First-principles data

CdGeAs2 (110) on CdSiAs2 (110) / r2SCAN+rVV10 / reversible work per unit area to separate the interface into two free surfaces 1.48 J/m² / distance between the closest film and substrate atoms 2.35 angstrom / interface dipole -0.01 eV
R-3c CaCO3(0001) on Fm-3m Xe(111) / r2SCAN+rVV10 / work per unit area to separate the interface into two free surfaces 0.13 J/m² / shortest nearest-neighbor distance across the interface 3.46 angstrom / interface dipole 0.24 eV
Sc2O3 (110) on cubic HfO2 (110) / r2SCAN+rVV10 / work per unit area to separate the interface into two free surfaces 3.30 J/m² / shortest nearest-neighbor distance across the interface 2.04 angstrom / interface dipole -0.37 eV
rhombohedral MoS2 (0001) on GaAs (110) / r2SCAN+rVV10 / work per unit area to separate the interface into two free surfaces 0.26 J/m² / shortest nearest-neighbor distance across the interface 3.41 angstrom / interface dipole 0.15 eV
P4/nmm CaHCl(001) on R-3m KLaO2(10-14) / r2SCAN+rVV10 / work per unit area to separate the interface into two free surfaces 0.35 J/m² / shortest nearest-neighbor distance across the interface 3.13 angstrom / interface dipole 0.34 eV
TaN (10-11) (P-62m) on t-ZrO2 (100) / r2SCAN+rVV10 (remark: this method failed a lab check: work of separation) / work per unit area to separate the interface into two free surfaces 1.89 J/m²
MnIr (110) on In (110) / r2SCAN+rVV10 / work per unit area to separate the interface into two free surfaces 2.92 J/m² / shortest nearest-neighbor distance across the interface 2.69 angstrom / junction contact potential 0.76 eV
Nb (100) on SrS (100) / r2SCAN+rVV10 (remark: this method failed a lab check: work of separation) / work per unit area to separate the interface into two free surfaces 1.13 J/m²
TiN (100) on Ca3SnO (100) / r2SCAN+rVV10 (remark: this method failed a lab check: work of separation) / work per unit area to separate the interface into two free surfaces 0.77 J/m²
P-3m1 Ac2O3(0001) on Fm-3m HfO2(111) / r2SCAN+rVV10 / work per unit area to separate the interface into two free surfaces 1.23 J/m² / shortest nearest-neighbor distance across the interface 1.96 angstrom / interface dipole -0.65 eV
CuAl2 (211) on Ba3SnO (100) / r2SCAN+rVV10 / work per unit area to separate the interface into two free surfaces 1.46 J/m² / shortest nearest-neighbor distance across the interface 1.82 angstrom / junction contact potential 1.63 eV
Bi (0001)/TaN (10−11) (ε-TaN type) / r2SCAN+rVV10 / reversible work per unit area to separate the interface into two free surfaces 1.11 J/m² / min(W_sep, 2γ_metal) 0.62 J/m² / contact angle (CA) 0 degrees / equilibrium interface separation d_eq 1.95 angstrom
BaWO4 (101) on Sb2Te3 (0001) / r2SCAN+rVV10 / work per unit area to separate the interface into two free surfaces 0.28 J/m² / shortest nearest-neighbor distance across the interface 3.24 angstrom / interface dipole -0.43 eV
Be (0001)/rutile-structured MgF2 (101) / r2SCAN+rVV10 (remark: this method failed a lab check: a work of adhesion's change between two substrates) / reversible work per unit area to separate the interface into two free surfaces 0.34 J/m² / min(W_sep, 2γ_metal) 0.34 J/m² / contact angle (CA) 146 degrees
AlN (10-10) on SrO2 (001) / r2SCAN+rVV10 / work per unit area to separate the interface into two free surfaces 1.20 J/m² / shortest nearest-neighbor distance across the interface 1.93 angstrom / interface dipole 1.89 eV
XeF3 (10-1) on Ag2O3 (110) / r2SCAN+rVV10 / work per unit area to separate the interface into two free surfaces 0.39 J/m² / shortest nearest-neighbor distance across the interface 2.23 angstrom / interface dipole 0.87 eV